DFT results

Cu2CoCrO4 [C2/m], Ga substituting for Cr, 1 in 4 by DFT-PBEsol => net spin moment of the cell 3 μB, largest spin moment on one atom 2.418 μB
Ga3In4BP8 [P2, monoclinic], neutral missing In atom (site 2 of 4), supercell of 32 atoms by DFT (r2SCAN) (remark: doubtful: the moment doesn't fit the electron count, so bands are partly filled on this k-mesh) => net spin moment of the cell 1.571 μB, largest spin moment on one atom 0.306 μB
trirutile-type Bi2MgO6, Mn-on-Bi substitution, on 1 of 8 sublattice sites by DFT-PBEsol => net spin moment of the cell 1.926 μB, largest spin moment on one atom 1.747 μB
2H-MoTe2 [P63/mmc], Al substituting for Mo, 1 in 8 by DFT (LDA) (remark: doubtful) => net spin moment of the cell 0.084 μB, largest spin moment on one atom 0.022 μB
ZrS2, vanadium-on-Zr substitution in a sheet, with 25% vanadium by MS2 => net spin moment of the cell 1 μB, largest spin moment on one atom 1.136 μB
AlGa5P5As [P1, triclinic], O-on-P substitution (site 4 of 5), on 1 of 10 sublattice sites by DFT-PBEsol (remark: doubtful) => net spin moment of the cell 0.405 μB, largest spin moment on one atom 0.122 μB
ordered Mg0.375Cd0.125Zn0.5O [P3m1, trigonal], neutral missing Zn atom (site 1 of 4), supercell of 48 atoms by DFT (r2SCAN) (remark: doubtful: the moment doesn't fit the electron count, so bands are partly filled on this k-mesh) => net spin moment of the cell 1.838 μB, largest spin moment on one atom 0.352 μB
Sn3GeO8 [C222], neutral Sn vacancy (site 1 of 2), 36-atom cell by DFT-PBEsol => net spin moment of the cell 4 μB, largest spin moment on one atom 0.572 μB